First-principles data

Crystal & Case & Functional & Remark & Nuclear quadrupole coupling constant C_Q of ¹⁷O [MHz] \\
\hline
amorphous In-Ga-O with In:Ga = 1:5 & O atom (bonded to 2 In and 1 Ga; 2.92 Å from the defect) at an O vacancy holding one H (charge +1; as H on metal; the missing O was bonded to 1 In and 2 Ga; nearest metals Ga at 1.7 Å, Ga at 1.8 Å, In at 2.6 Å, Ga at 3.3 Å and In at 3.7 Å) & HSE06 on r2SCAN geometries & such values missed their lab check; a learned potential made the glass & 5.03 \\